Simulation summary

β-tin-type indium monoantimonide in I-4m2, Hg atom occupying an In lattice site, doped with 25% mercury and biaxially strained by -1% in the (001) plane; GGA-PBEsol; unit-cell parameter a 5.750 Å; c-axis length 3.161 Å; mean dopant–neighbour distance over the 6 closest atoms 3.023 Å; change in average atomic volume -0.973 %
BaZnOS (barium zinc oxysulfide) in Cmcm, Sr atom occupying a Ba lattice site, 1 out of 8; r2SCAN meta-GGA; unit-cell parameter a 3.940 Å; b 12.85 Å; c-axis length 6.096 Å; mean dopant–neighbour distance over the 4 closest atoms 2.737 Å; change in average atomic volume -1.220 %
ZrTi3O8 in Cm; GGA-PBEsol; unit-cell parameter a 10.55 Å; b 3.837 Å; c-axis length 7.650 Å
As2LuNi4 in P42/mnm; GGA-PBEsol; unit-cell parameter a 7.082 Å; c-axis length 3.723 Å; ρ_calc 9.955 g/cm3; mean NN distance 2.421 Å; closest atom–atom distance 2.353 Å
BiSbN2F2 in C2/c; PBE+D3(BJ); unit-cell parameter a 7.164 Å; b 11.76 Å; c-axis length 5.493 Å
Ge2Si3 in Imm2, Sb substituting for Ge (site 2 of 4), 1 in 12; r2SCAN meta-GGA; unit-cell parameter a 3.922 Å; b 3.927 Å; c-axis length 27.73 Å; mean dopant–neighbour distance over the 4 closest atoms 2.596 Å; change in average atomic volume 1.354 %
GaS (gallium monosulfide), Sn atom occupying a Ga lattice site in a sheet, 1 out of 18; GGA-PBE; unit-cell parameter a 3.678 Å; thickness between the outermost atoms 4.885 Å; mean dopant–neighbour distance over the 4 closest atoms 2.636 Å; per-atom area change ΔA/A0 1.796 %
Sr2CoH6 in Fm-3m; GGA-PBE; unit-cell parameter a 7.442 Å; ρ_calc 3.872 g/cm3; mean NN distance 1.837 Å; closest atom–atom distance 1.606 Å
C4Ta3Ti in P4/mmm, Mg atom occupying a Ti lattice site, 1 out of 4; GGA-PBEsol; unit-cell parameter a 3.127 Å; c-axis length 8.828 Å; mean dopant–neighbour distance over the 6 closest atoms 2.244 Å; change in average atomic volume 0.521 %
LaNb2O8Y in C2, Ta atom occupying a Nb lattice site (site 2 of 2), 1 out of 4; GGA-PBEsol; unit-cell parameter a 7.102 Å; b 11.14 Å; c-axis length 5.105 Å; mean dopant–neighbour distance over the 4 closest atoms 1.904 Å; change in average atomic volume -0.055 %
In3P2Sb in P3m1, Si atom occupying a Sb lattice site, 1 out of 4; GGA-PBEsol; unit-cell parameter a 4.247 Å; c-axis length 10.61 Å; mean dopant–neighbour distance over the 4 closest atoms 2.558 Å; change in average atomic volume -2.472 %
Sn in P63/mmc; GGA-PBE; unit-cell parameter a 4.705 Å; c-axis length 15.37 Å; ρ_calc 5.351 g/cm3; mean NN distance 2.876 Å; d_min (non-H atoms only) 2.873 Å; vs lab value: Sn (β (white, body-centred tetragonal), I41/amd): density = 7.29 g/cm³
C in Fmmm, P substituting for C, 1 in 48; r2SCAN+rVV10; unit-cell parameter a 2.479 Å; b 4.294 Å; mean dopant–neighbour distance over the 3 closest atoms 1.624 Å
Al3InSb4 in P-43m; GGA-PBE; unit-cell parameter a 6.327 Å; ρ_calc 4.477 g/cm3; mean NN distance 2.725 Å; average distance between Sb and its 4 nearest neighbours 2.741 Å
fluorite calcium difluoride, O atom occupying a F lattice site, 1 out of 16; r2SCAN meta-GGA; unit-cell parameter a 5.462 Å; mean dopant–neighbour distance over the 4 closest atoms 2.382 Å; change in average atomic volume 0.633 %
AsGa3P2 in P3m1; GGA-PBE; unit-cell parameter a 3.948 Å; c-axis length 9.673 Å; ρ_calc 4.400 g/cm3; mean NN distance 2.398 Å; closest atom–atom distance 2.382 Å